Formula & Symmetry & Case & Functional & Remark & Result \\
\hline
MoTaSe$_3$Te & P3m1 & point defect O$_{\mathrm{i}}$ (q = 0), 24-atom cell & GGA-PBE & doubtful: the average over energy may be far from the value at the Fermi level itself, and can even change the other way & electronic DOS in a window of about ±0.4 eV centered on the Fermi energy 0.431 states/eV per atom \\
WZr$_4$C$_5$ & R$\bar{3}$m & point defect W$_{\mathrm{Zr}}$ (q = 0) (site 1 of 2), 30-atom cell & r²SCAN & - & electronic DOS in a window of about ±0.4 eV centered on the Fermi energy 0.234 states/eV per atom \\
SnZrSe$_4$ & P2/m & point defect Nb$_{\mathrm{Sn}}$, 1 in 4 & vdW-DF-C09 & - & electronic DOS in a window of about ±0.4 eV centered on the Fermi energy 0.262 states/eV per atom \\
WMo2ReS8 & Pmm2 & neutral Re-on-Mo antisite (site 1 of 2), 24-atom cell & vdW-DF-C09 & - & electronic DOS in a window of about ±0.4 eV centered on the Fermi energy 0.224 states/eV per atom \\
Ir$_3$WO$_8$ & Immm & point defect V$_{\mathrm{Ir}}$ (q = 0) (site 1 of 2), 24-atom cell & TPSS & - & electronic DOS in a window of about ±0.4 eV centered on the Fermi energy 0.577 states/eV per atom \\
Pt5InP & P4/mmm & neutral O interstitial, 28-atom cell & GGA-PBEsol & - & electronic DOS in a window of about ±0.4 eV centered on the Fermi energy 0.324 states/eV per atom \\
In$_3$P$_2$As & P$\bar{3}$m1 & point defect Cd$_{\mathrm{In}}$ (next to 3 As and 3 P), 8.33% Cd & LAK & - & electronic DOS in a window of about ±0.4 eV centered on the Fermi energy 0.437 states/eV per atom \\
MoW$_2$GeSi$_5$ & Cm & point defect V$_{\mathrm{Si}}$ (q = 0) (next to 1 Ge, 1 Mo, 4 Si and 4 W), 27-atom cell & GGA-PBE & - & electronic DOS in a window of about ±0.4 eV centered on the Fermi energy 0.361 states/eV per atom \\
TiZr$_4$CN$_4$ & Immm & point defect O$_{\mathrm{N}}$ (next to 2 Ti and 4 Zr), 25% O & TPSS & - & electronic DOS in a window of about ±0.4 eV centered on the Fermi energy 0.407 states/eV per atom \\
alpha-SnO & P4/nmm & neutral O vacancy, 32-atom cell & PBE+D3(BJ) & - & electronic DOS in a window of about ±0.4 eV centered on the Fermi energy 0.056 states/eV per atom \\
HfMoN2 & P-6m2 & neutral Mo vacancy, 32-atom cell & DFT-LDA & - & electronic DOS in a window of about ±0.4 eV centered on the Fermi energy 0.455 states/eV per atom \\
WNbS$_2$Se$_2$ & P$\bar{6}$m2 & point defect O$_{\mathrm{i}}$ (q = 0), 24-atom cell & GFN1-xTB (tight binding) & - & electronic DOS in a window of about ±0.4 eV centered on the Fermi energy 0.574 states/eV per atom \\
Ti3PdSi4 & Pm & - & TPSS & - & electronic DOS in a window of about ±0.4 eV centered on the Fermi energy 0.636 states/eV per atom \\
fcc palladium & - & - & vdW-DF-cx & doubtful & electronic DOS in a window of about ±0.4 eV centered on the Fermi energy 1.651 states/eV per atom \\
Cd$_4$Ag$_7$Cu & P$\bar{3}$m1 & - & PBE+D4 & - & electronic DOS in a window of about ±0.4 eV centered on the Fermi energy 0.339 states/eV per atom \\
ordered Hf$_{0.5}$Zr$_{0.5}$TaSe$_4$ & - & freestanding sheet & GGA-PBE & doubtful & electronic DOS in a window of about ±0.4 eV centered on the Fermi energy 0.404 states/eV per atom \\
Cu$_5$Pt$_3$Co$_4$ & Pmm2 & - & GGA-PBE & - & electronic DOS in a window of about ±0.4 eV centered on the Fermi energy 0.955 states/eV per atom; near-E$_F$ spin polarization -53.95 %; largest single-site spin moment (m$_{max}$) 1.829 Bohr magnetons \\
orthorhombic CuSrO$_2$ & - & - & GGA-PBE & - & electronic DOS in a window of about ±0.4 eV centered on the Fermi energy 0.171 states/eV per atom \\
lautite (CuAsS) & Pnma & - & DFT-LDA & - & electronic DOS in a window of about ±0.4 eV centered on the Fermi energy 0.079 states/eV per atom \\
TaSiAs & P4/nmm & under +1% of biaxial strain in the (001) plane & r²SCAN & - & electronic DOS in a window of about ±0.4 eV centered on the Fermi energy 0.228 states/eV per atom \\
Mo$_3$VN$_4$ & P$\bar{3}$m1 & point defect Vac$_{\mathrm{Mo}}$ (q = 0) (site 1 of 2), 32-atom cell & rSCAN & - & electronic DOS in a window of about ±0.4 eV centered on the Fermi energy 0.431 states/eV per atom \\
Sn3SiGe4 & P-43m & Al substituting for Sn, 1 in 12 & r²SCAN & doubtful & electronic DOS in a window of about ±0.4 eV centered on the Fermi energy 0.120 states/eV per atom \\
α′-InAg$_3$ & - & - & GGA-PBE & - & electronic DOS in a window of about ±0.4 eV centered on the Fermi energy 0.320 states/eV per atom \\
Mg3Bi & Pm-3m & - & GGA-PBE & - & electronic DOS in a window of about ±0.4 eV centered on the Fermi energy 0.384 states/eV per atom \\